DFT results

formula	symmetry	case	functional	result	expt.
tetragonal ordered MgTe₀.₅Se₀.₅	P4̄m2	-	HSE06	calculated min. direct gap 2.84 eV	-
tetragonal ThMn₂La₂P₂O₄	I4/mmm	-	HSE06	max. atomic moment 4.06 Bohr magnetons; net magnetization 0.00 T	-
tetragonal Nb₅Os₃K₈O₂₄	I4/mmm	-	r2SCAN	bulk modulus B 201 GPa	-
tetragonal TlAuZr	P4/nmm	-	r2SCAN	density ρ 12.35 g/cm³; E_hull (compound itself excluded from the hull) 145 meV atom⁻¹; cohesive energy Ec 3.99 eV atom⁻¹; DOS(EF) 0.32 per eV per atom	-
orthorhombic ZrCr₂GeS₆	Fdd2	-	r2SCAN+rVV10	max. atomic moment 2.76 Bohr magnetons; net magnetization 0.35 T; E(lowest non-FM order) − E(FM) 5 meV per magnetic atom	-
rhombohedral Th₅CdSe₄	R3̄m	-	r2SCAN+rVV10	volume 27.1 Å3/atom	-
monoclinic ScHf₃C₃N₉	P2₁	-	r2SCAN+rVV10	density ρ 5.89 g/cm³; cohesive energy Ec 6.79 eV atom⁻¹	-
rhombohedral Cu₄Bi₂S₅	R3̄m	-	r2SCAN	E_form -0.20 eV atom⁻¹	-
monoclinic AgGeSb₂	Pm	-	r2SCAN+rVV10	volume 25.1 Å3/atom	-
tetragonal Mo₉Si	P4̄m2	no spin	r2SCAN	E_form -0.05 eV atom⁻¹	-
BaS2	C2/c	-	HSEsol	net magnetic moment μ 0.00 μB per atom	-
monoclinic VTaO₃F₄	Cc	-	HSE06	calculated min. direct gap 4.78 eV	-
Na4Li8Sn3Te12	C2	-	HSEsol	volume 30.9 Å3/atom	-
orthorhombic V₂P	Pnnm	no spin	r2SCAN	shear elastic modulus 120 GPa; Young's modulus E 303 GPa	-
Mn4Pd2Cu2N	I4/mmm	-	r2SCAN	volume 12.9 Å3/atom	-
TiMnRuAl	F-43m	(221) surface	r2SCAN+rVV10	γ_surf 2.47 J/m²	-
hexagonal AlGa₂InO₆	P6₃/mcm	-	r2SCAN	density ρ 5.56 g/cm³; E_hull (compound itself excluded from the hull) 183 meV atom⁻¹; cohesive energy Ec 5.02 eV atom⁻¹	-
orthorhombic SnCs₂I₄	Cmce	-	r2SCAN+rVV10	volume 50.7 Å3/atom	-
Pt3RhO5	Pmm2	-	r2SCAN	net magnetic moment μ 0.00 μB per atom	-
FeSe	P42/mnm	-	r2SCAN	E_form -0.30 eV atom⁻¹	FeSe (P4/nmm): formation enthalpy = -75.3 kJ/mol (298 K)
Li3CoFeS4	P1	-	r2SCAN	shear elastic modulus 21 GPa; Young's modulus E 56 GPa	-
tetragonal Ga₂FeMnTh	I4̄m2	-	r2SCAN	volume 18.6 Å3/atom	-
tetragonal InNiC	I4/mmm	-	r2SCAN	net magnetic moment μ 0.00 μB per atom	-
triclinic VO₂F	P1	-	r2SCANh	calculated E_gap 3.20 eV	-